Computed values

WReS3Se (P3m1, No. 156) by r2SCAN-L -> density of states within about 0.4 eV of the Fermi energy 0.343 states/eV per atom, spin polarisation near the Fermi level 46.74 %, largest atomic spin magnetic moment 0.769 μB
NiCoCaSi2 (I-4m2, No. 119) by PBEsol+SOC -> density of states within about 0.4 eV of the Fermi energy 0.660 states/eV per atom
ordered Hf0.25Zr0.75P (P3m1, No. 156) by vdW-DF -> density of states within about 0.4 eV of the Fermi energy 0.315 states/eV per atom
MoW5Ir4Ni2 (Cm), -1.2% biaxial strain in the (001) plane by HSE06 -> density of states within about 0.4 eV of the Fermi energy 0.568 states/eV per atom
Co3Ti2Si (P6_3/mmc, No. 194) by optB86b-vdW -> density of states within about 0.4 eV of the Fermi energy 1.086 states/eV per atom
NbPd3Ge2 (P63/mmc), on the lattice of NbNi3Ge2 by r2SCAN -> density of states within about 0.4 eV of the Fermi energy 0.554 states/eV per atom
Pt2Ru5Si2Ge2 (P3m1, No. 156), at 20 GPa by HSEsol -> density of states within about 0.4 eV of the Fermi energy 0.353 states/eV per atom
Si9C7 (R3m, No. 160), at 1 GPa by rev-vdW-DF2 (remark: doubtful) -> density of states within about 0.4 eV of the Fermi energy 0.227 states/eV per atom
Ga4Li4Se7Te (P3m1, No. 156) by rev-vdW-DF2 -> density of states within about 0.4 eV of the Fermi energy 0.369 states/eV per atom
CoCu2O3 (Pmmn, No. 59) by LDA -> density of states within about 0.4 eV of the Fermi energy 0.861 states/eV per atom, spin polarisation near the Fermi level -43.79 %, largest atomic spin magnetic moment 2.328 μB
Pb3Si13 (R3m, No. 160), uniaxial [0001] strain of -1.5% by r2SCAN -> density of states within about 0.4 eV of the Fermi energy 0.112 states/eV per atom, E(ε) − E(0) 2.328 meV per atom, uniaxial stress σ (positive in tension) -2.184 GPa
Al3IrTa2 (P6_3/mmc, No. 194) by PBEsol -> density of states within about 0.4 eV of the Fermi energy 0.522 states/eV per atom
GaAlPd5Ca (Fmm2, No. 42) by PBEsol -> density of states within about 0.4 eV of the Fermi energy 0.341 states/eV per atom
La2Lu2SiGeO (Cmcm) by HISS -> density of states within about 0.4 eV of the Fermi energy 0.581 states/eV per atom
Al5Ir3Co3Ge (Cmm2, No. 35) by OFR2 -> density of states within about 0.4 eV of the Fermi energy 0.272 states/eV per atom, spin polarisation near the Fermi level 41.28 %, largest atomic spin magnetic moment 0.727 μB
Sn5Se6 (R-3m, No. 166), -1% biaxial strain parallel to (0001) by r2SCAN+rVV10 -> density of states within about 0.4 eV of the Fermi energy 0.404 states/eV per atom, E(ε) − E(0) 1.253 meV per atom, mean in-plane normal stress in the tension-positive convention -0.707 GPa
IrF2I2 (Cmmm, No. 65) by rVV10 (remark: doubtful: it relaxed to a cell whose proportions differ from the given one's by over 8%) -> density of states within about 0.4 eV of the Fermi energy 0.325 states/eV per atom, Hill-averaged shear modulus G_H 24.00 GPa, Young's modulus (Voigt–Reuss–Hill average) 60.63 GPa, maximum zone-centre vibrational frequency of the computational cell 484.4 1/cm, polycrystalline Poisson's ratio ν (Hill average) 0.263
Nb2MoO6 (P-31m), P-31m order with 33% unlike pairs by PBEsol -> density of states within about 0.4 eV of the Fermi energy 0.409 states/eV per atom, E_rel (reference: P-31m ordering, 67% unlike pairs) -89.67 meV per atom
TaNbSe5 (C2/m) by r2SCAN -> density of states within about 0.4 eV of the Fermi energy 0.544 states/eV per atom
W2La8Te4SeS (C2/m, No. 12), constrained to the La8Sb2Te4SeS lattice by HSE06 -> density of states within about 0.4 eV of the Fermi energy 0.488 states/eV per atom
Fe6Cu3PdIr2 (P4/mmm) by SCAN+rVV10 -> density of states within about 0.4 eV of the Fermi energy 0.772 states/eV per atom, spin polarisation near the Fermi level -25.47 %, largest atomic spin magnetic moment 2.985 μB
NiFeRh2Zr8 (P42_12, No. 90), -2.25% biaxial strain in (001), no Poisson relaxation by SG4 -> density of states within about 0.4 eV of the Fermi energy 1.131 states/eV per atom
Nb8Co4SnSb3 (Cm), -3.6% biaxial strain in the (100) plane by PBEsol -> density of states within about 0.4 eV of the Fermi energy 0.902 states/eV per atom, E(ε) − E(0) 27.15 meV per atom, mean in-plane normal stress in the tension-positive convention -7.902 GPa
Nb2CN (P-3m1, No. 164), +1.5% biaxial strain in (10-10), no Poisson relaxation by r2SCAN -> density of states within about 0.4 eV of the Fermi energy 0.388 states/eV per atom, E(ε) − E(0) 11.03 meV per atom, mean in-plane normal stress in the tension-positive convention 10.70 GPa
Al2In4NSb5 (Pm, No. 6) by r2SCAN -> density of states within about 0.4 eV of the Fermi energy 0.142 states/eV per atom
ZrNbC (P-3m1), at 10 GPa by HSE06 -> density of states within about 0.4 eV of the Fermi energy 0.404 states/eV per atom
GaAlCu3NiHf2 (P3m1, No. 156), +2.25% biaxial strain parallel to (0001) by SCAN -> density of states within about 0.4 eV of the Fermi energy 0.385 states/eV per atom
Ge3Si2C (P3m1), at 8 GPa by HSE06 -> density of states within about 0.4 eV of the Fermi energy 0.070 states/eV per atom
Nb15Ti (Pm-3m, No. 221), +2.4% biaxial strain parallel to (110) by WC -> density of states within about 0.4 eV of the Fermi energy 1.425 states/eV per atom
cubic scandium dodecaboride, at 1.5 GPa by SCAN -> density of states within about 0.4 eV of the Fermi energy 0.077 states/eV per atom
C14H14N4Se6 (P-1, No. 2) by r2SCAN+D3(BJ) -> density of states within about 0.4 eV of the Fermi energy 0.129 states/eV per atom
WNiSe4 (P2/c, No. 13), uniaxial [100] strain of +1.5%, laterally clamped by LDA -> density of states within about 0.4 eV of the Fermi energy 0.678 states/eV per atom